{"compound": "zinc-blende InP", "space_group": "F-43m", "system": "O on P's site, charge 0, spin 1/2, about Td symmetry, nucleus: O with 4 In at 2.30 to 2.32 Å, part of the defect and with the most spin", "method": "r²SCAN on HSE06 geometries", "remark": "in a test radical the isotropic part was over 25% off the all-electron value", "Fermi contact hyperfine coupling a_iso of ¹⁷O [MHz]": -318, "anisotropic part b of the ¹⁷O hyperfine interaction (A∥ = a_iso + 2b) [MHz]": 0.00}
{"compound": "IGZO", "space_group": "P2/m, #10", "system": "phosphorus substitutional on oxygen (P_{O}), Ga and Zn ordered in rows, charge 0, spin 1/2, on the O site with 2 Ga and 2 Zn at a mean 2.03 Å, about Cs symmetry, nucleus: O with 2 Ga at 1.86 to 1.87 Å and 1 Zn at 2.04 Å, 2.96 Å from the atom with the most spin", "method": "hybrid DFT (HSE06)", "remark": "this charge is never the stable one", "Fermi contact hyperfine coupling a_iso of ¹⁷O [MHz]": -29.8, "anisotropic part b of the ¹⁷O hyperfine interaction (A∥ = a_iso + 2b) [MHz]": -6.42, "oxygen-17 quadrupole coupling constant (QCC) [MHz]": 6.43, "nuclear quadrupole coupling asymmetry η": 0.39, "spin density integrated over the atom's Voronoi cell [electrons]": 0.038, "s-orbital spin population in the atom's PAW sphere [electrons]": 0.004}
{"compound": "HfO2", "space_group": "Pca21", "system": "interstitial O, charge -1, spin 1/2, about C1 symmetry, nucleus: O with 3 Hf at 2.03 to 2.18 Å, 2.37 Å from the atom with the most spin", "method": "r²SCAN on HSE06 geometries", "remark": "this charge is never the stable one; the electron may be partly the host's own; in a test radical the isotropic part was over 25% off the all-electron value", "Fermi contact hyperfine coupling a_iso of ¹⁷O [MHz]": -4.65, "anisotropic part b of the ¹⁷O hyperfine interaction (A∥ = a_iso + 2b) [MHz]": -3.53}
{"compound": "bixbyite indium(III) oxide", "system": "indium vacancy (V_{In}), charge +1, spin 1, on the In site with 6 O at a mean 2.19 Å, about C1 symmetry, nucleus: O with 1 O at 1.31 Å and 1 In at 2.47 Å, 3.66 Å from the atom with the most spin, mean of 2 alike", "method": "PBEsol on HSE06 geometries", "remark": "a lower, rearranged state exists; the state is in doubt", "Fermi contact hyperfine coupling a_iso of ¹⁷O [MHz]": -12.0, "anisotropic part b of the ¹⁷O hyperfine interaction (A∥ = a_iso + 2b) [MHz]": -37.0, "spin density integrated over the atom's Voronoi cell [electrons]": 0.465}
{"compound": "alpha-quartz silicon dioxide", "space_group": "P3_221, #154", "system": "complex formed by an oxygen vacancy and an arsenic substitutional on silicon (V_{O}–As_{Si}), charge 0, spin 1/2, about C1 symmetry, nucleus: O with 2 Si at 1.62 Å, 1.62 Å from the atom with the most spin, the lower in isotropic coupling's size of 2 such", "method": "DD-PBE0 on HSE06 geometries", "Fermi contact hyperfine coupling a_iso of ¹⁷O [MHz]": -52.2, "anisotropic part b of the ¹⁷O hyperfine interaction (A∥ = a_iso + 2b) [MHz]": -9.18, "oxygen-17 quadrupole coupling constant (QCC) [MHz]": -5.33, "spin density integrated over the atom's Voronoi cell [electrons]": 0.056}
{"compound": "alpha-aluminum oxide", "system": "complex formed by an oxygen vacancy and a fluorine substitutional on oxygen (V_{O}–F_{O}), charge 0, spin 1/2, about C1 symmetry, nucleus: O with 4 Al at 1.84 to 1.98 Å, 3.79 Å from the atom with the most spin", "method": "r²SCAN on HSE06 geometries", "remark": "in a test radical the isotropic part was over 25% off the all-electron value", "Fermi contact hyperfine coupling a_iso of ¹⁷O [MHz]": -32.1, "anisotropic part b of the ¹⁷O hyperfine interaction (A∥ = a_iso + 2b) [MHz]": -2.67}
{"compound": "monoclinic zirconium dioxide", "system": "complex formed by hydrogen in an interstitial position and fluorine in an interstitial position (H_{i}–F_{i}), charge -1, spin 1/2, about C1 symmetry, nucleus: O with 4 Zr at 2.15 to 2.28 Å, 2.17 Å from the atom with the most spin", "method": "PBEsol on HSE06 geometries", "remark": "this charge is never the stable one", "Fermi contact hyperfine coupling a_iso of ¹⁷O [MHz]": 1.69, "anisotropic part b of the ¹⁷O hyperfine interaction (A∥ = a_iso + 2b) [MHz]": -5.24, "oxygen-17 quadrupole coupling constant (QCC) [MHz]": 0.37, "spin density integrated over the atom's Voronoi cell [electrons]": 0.060}
{"compound": "HfZrO4", "space_group": "Pc", "system": "Ga on Hf's site, polar orthorhombic phase, Hf and Zr in alternate (001) planes, charge +1, spin 1, about C1 symmetry, nucleus: O with 1 Ga at 2.01 Å, 1 Zr at 2.35 Å and 1 Hf at 2.47 Å, with the most spin", "method": "DD-PBE0 on HSE06 geometries", "remark": "a lower, rearranged state exists", "Fermi contact hyperfine coupling a_iso of ¹⁷O [MHz]": -25.0, "anisotropic part b of the ¹⁷O hyperfine interaction (A∥ = a_iso + 2b) [MHz]": -63.5, "oxygen-17 quadrupole coupling constant (QCC) [MHz]": -13.4, "spin density integrated over the atom's Voronoi cell [electrons]": 0.876}
{"compound": "wurtzite zinc(II) oxide", "system": "silver substitutional on zinc (Ag_{Zn}), charge 0, spin 1/2, about C3v symmetry, nucleus: O with 3 Zn at 1.93 to 1.95 Å and 1 Ag at 2.21 Å, 2.21 Å from the atom with the most spin, mean of 3 alike", "method": "r²SCAN on HSE06 geometries", "remark": "in a test radical the isotropic part was over 25% off the all-electron value", "Fermi contact hyperfine coupling a_iso of ¹⁷O [MHz]": -11.2, "anisotropic part b of the ¹⁷O hyperfine interaction (A∥ = a_iso + 2b) [MHz]": -11.3}
{"compound": "monoclinic gallium(III) oxide", "system": "nickel substitutional on gallium (Ni_{Ga}), charge 0, spin 1/2, on the Ga site with 6 O at a mean 2.00 Å, about C1 symmetry, nucleus: O with 3 Ga at 1.88 to 2.13 Å and 1 Ni at 1.89 Å, 1.89 Å from the atom with the most spin", "method": "r²SCAN on HSE06 geometries", "remark": "in a test radical the isotropic part was over 25% off the all-electron value", "Fermi contact hyperfine coupling a_iso of ¹⁷O [MHz]": -5.51, "anisotropic part b of the ¹⁷O hyperfine interaction (A∥ = a_iso + 2b) [MHz]": 3.68}
{"compound": "anatase titania", "space_group": "I4_1/amd, #141", "system": "titanium vacancy (V_{Ti}), charge -3, spin 1/2, about C2v symmetry, nucleus: O with 3 Ti at 1.94 to 1.99 Å, 2.66 Å from the atom with the most spin, mean of 4 alike", "method": "PBEsol on HSE06 geometries", "remark": "this charge is never the stable one", "Fermi contact hyperfine coupling a_iso of ¹⁷O [MHz]": -8.82, "anisotropic part b of the ¹⁷O hyperfine interaction (A∥ = a_iso + 2b) [MHz]": -11.4, "oxygen-17 quadrupole coupling constant (QCC) [MHz]": -1.14, "spin density integrated over the atom's Voronoi cell [electrons]": 0.072}